First-principles data

| Compound | System | Functional | Remark | Harm. freq. [cm^-1] |
|---|---|---|---|---|
| fully passivated Si(100)-2×1 with one NH2 on each dimer atom along one side of the row and one H on each along the other | band of the Mo-N stretch of NH bonded to Mo and Si (mixed with the Si-N stretch of NH bonded to Mo and Si; one mode per cell) at the reacting site after the step N-H* + MoO2Cl2 → N-MoO2Cl* + HCl, cell area 1.2 nm² | r2SCAN+rVV10 | the product may have lower forms | 847 |